Computed values

Q: What does r2SCAN+rVV10 give for CaSnO2F2 [P21/c]?
A: The average volume per atom is 13 Å³/atom.

Q: What does r2SCAN meta-GGA give for SrRe2Ge2 [I4/mmm]?
A: The average volume per atom is 19 Å³/atom.

Q: What does DFT (PBE) give for IrBe [Pm-3m]?
A: The average volume per atom is 11 Å³/atom.

Q: What does r2SCAN meta-GGA give for MgNiAl2 [Cmcm]?
A: The average volume per atom is 16 Å³/atom.